At the DFT-PBEsol level, tetragonal Ba2AlGa3Te8 (space group #111) shows an enthalpy of formation of -0.79 eV/atom.
At the MACE-MPA-0 (machine-learned potential) level, tetragonal ZnSc4Zr (space group #123) shows an elastic constant C44 of 49.00 GPa, a Poisson's ratio νH in the Hill approximation of 0.245, a polycrystalline longitudinal sound velocity of 4.852 km s⁻¹, a polycrystalline transverse sound velocity of 2.821 km s⁻¹ and a θD from elastic constants of 329.9 K.
According to MACE-MPA-0 (machine-learned potential), Zr8As3P (space group I4mm) has a Hill shear modulus of 63.87 GPa, a Young's modulus E in the Hill approximation of 167.4 GPa, a maximum zone-centre phonon frequency ω_max of the modelled cell of 302.7 cm-1, a formation energy referenced to the P4/nmm phases of Zr2As and Zr2P of 8.745 meV atom⁻¹, a Poisson's ratio νH in the Hill approximation of 0.311 and a polycrystalline longitudinal sound velocity of 5.680 km s⁻¹.
At the PBEsol+DMFT level, orthorhombic ruthenium diboride (space group #59) (+1% biaxial strain in the (100) plane, other dimensions held) shows a largest persistent d-electron local moment in the paramagnet of 0.010 μB, a maximum short-time (τ = 0) d-shell moment of 1.508 μB and a quasiparticle mass enhancement of 1.075.
According to DFT-HSE06, orthorhombic ZrRhPdAu (space group #47) (-1.6% uniaxial strain along [010]) has a lowest optical phonon frequency at Γ (imaginary shown as negative) of 109.1 cm-1.
According to DFT-HSE06, triclinic Mg4Zn4Se3S5 (space group #1) has a hole effective mass (harmonic mean over directions) of 0.550 m_e, a Hill shear modulus of 24.00 GPa, a Young's modulus E in the Hill approximation of 63.76 GPa, a maximum zone-centre phonon frequency ω_max of the modelled cell of 355.1 cm-1, a formation energy referenced to the Pna21 phases of MgZnS2 and MgZnSe2 of 2.346 meV atom⁻¹ and a Poisson's ratio νH in the Hill approximation of 0.328.
According to DFT-PBEsol, monoclinic Y2C3N6 (space group #12) (remark: without LO-TO splitting) has a highest-frequency Γ mode without LO–TO splitting of 2107 cm-1.
According to DFT-r2SCAN, monoclinic CsI2 (space group #12) (-1% biaxial strain in the (100) plane) has a lowest optical phonon frequency at Γ (imaginary shown as negative) of 14.86 cm-1, a one-third of the trace of the high-frequency dielectric tensor of 4.130 and a mean long-wavelength refractive index of 2.032.